Calculated properties

Compound & Space group & Method & Remark & K_0 [GPa] \\
\hline
monoclinic MgCdZnTe2Se & C2 & PET-MAD-S 1.6 (machine-learned potential) & - & 43 \\
Ra2BaSr3Se6 & Cm & PBEsol & doubtful: it relaxed to a cell whose proportions differ from the given one's by over 8% & 41 \\
monoclinic Tl2SnHg2Te4 & C2/m & PET-OMAD-S (machine-learned potential) & - & 25 \\
cubic Sc2GeSe4 & Fd-3m & PET-MAD-S 1.6 (machine-learned potential) & - & 53 \\
tetragonal Pt2Cu2InSn & I4mm & PBEsol & - & 150 \\
rhombohedral GdYIr3Ga & R3m & PBEsol & - & 178 \\
half-Heusler ZrPdGe & F-43m & SevenNet-0+D3(BJ) (machine-learned potential) & - & 141 \\
tetragonal Lu6CoRhNi4 & I4/mmm & MACE-MPA-0 (machine-learned potential) & - & 98 \\
monoclinic TaNb2N & C2/m & MACE-MPA-0 (machine-learned potential) & - & 261 \\
tetragonal MgBeGeSiAs4 & I-4 & SevenNet-0 (machine-learned potential) & - & 62 \\
monoclinic AgSbO2 & C2/c & MACE-MPA-0 (machine-learned potential) & doubtful: it relaxed to a cell whose proportions differ from the given one's by over 8% & 27 \\
tetragonal Cd5OS4 & I-4m2 & SevenNet-l3i5 (machine-learned potential) & - & 59 \\